Simulation summary

| Formula | Space group | Method | Principal component of the electric field gradient at the magnesium site [×10²¹ V/m²] | η of the EFG at Mg | Magnitude of the Mg quadrupole coupling constant [MHz] | Highest nuclear quadrupole resonance frequency of magnesium [MHz] |
|---|---|---|---|---|---|---|
| MgCr2O(PO4)2 | Pnma | r²SCAN+U | 0.47 | 0.53 | 2.27 | 0.648 |